Computed values

* Cd2GeSe4 (I-4, tetragonal), P dopant on a Se site, 1-in-20 replacement: PBEsol calculated E_LUMO − E_HOMO 0.108 eV
* Ru4Pt (P6_3/mmc, hexagonal), Au dopant on a Pt site, doped with 25% gold: r²SCAN average DOS within approximately ±0.4 eV of the Fermi level 0.907 states/eV per atom
* Ti3Se4 (P6_3/m, hexagonal), Rh dopant on a Ti site, 1-in-12 replacement: r²SCAN a-axis lattice constant 9.872 angstrom, c lattice constant 3.599 angstrom, average distance from the dopant site to its 6 nearest neighbors 2.632 angstrom, change in average atomic volume -0.114 %
* Zr7In (Fm-3m, cubic), neutral Zr vacancy (next to 12 Zr), supercell of 32 atoms, under indium-rich conditions: PBEsol formation energy E_f 1.87 eV
* Zr2VPdN (P4/mmm, tetragonal), C dopant on a N site, 1-in-6 replacement: PBEsol (remark: doubtful) energy of substitution 2.24 eV
* Mg2Ga (P6_3/mmc, hexagonal), (0001) slab, slab thickness = 21.6 Å: r²SCAN E_surf 0.64 J m⁻²
* ordered LaRuGe0.5Si0.5 (P4mm, tetragonal), neutral native Ru interstitial, 24 atoms per supercell: optB88-vdW average DOS within approximately ±0.4 eV of the Fermi level 0.631 states/eV per atom
* Nb8Ir (I4/mmm, tetragonal): PET-OMAD-S (machine-learned potential) bulk modulus B0 171 GPa
* Rb2LiInF6 (Fm-3m), Tl substituting for Rb, 1 in 8: r²SCAN a-axis lattice constant 8.382 angstrom, average distance from the dopant site to its 12 nearest neighbors 2.972 angstrom, change in average atomic volume 0.034 %
* LaPdAuSn2 (P4/nmm, tetragonal), neutral Au vacancy, 30 atoms per supercell: r²SCAN average outward breathing displacement of the defect's nearest neighbours -0.114 angstrom, greatest distance moved by any host atom 0.115 angstrom
* Ir2ZnGa (Fm-3m), In substituting for Ga, 1 in 8: HISS average DOS within approximately ±0.4 eV of the Fermi level 0.203 states/eV per atom
* Mg8Bi (I4/mmm, tetragonal), (100) slab, slab thickness = 19.4 Å: LDA (remark: doubtful) average DOS within approximately ±0.2 eV of the Fermi level 0.402 states/eV per atom